First-principles data

[r2SCAN+rVV10] HfCl4-adsorbed fluorinated α-Al2O3(0001) slab with 5.1 terminal and 5.1 bridging F per nm², molecular adsorption, coverage 0.73 nm⁻²: shortest Cl-Al bond length between adsorbate and surface = 2.23 angstrom, shortest Hf-F bond length between adsorbate and surface = 2.12 angstrom, largest Δd(Hf-Cl) on adsorption = 0.337 angstrom
[r2SCAN-D4//ωB97X-D3(BJ)] gas-phase dissociative ionization e⁻ + SiBr(NMe2)2 → SiBr(NMe2) + NMe2⁺ + 2 e⁻ (remark: not checked against measurements; a ground state's spin is unsure; the ion is taken intact, though it has a lower isomer): thermodynamic threshold energy at 0 K = 10.59 eV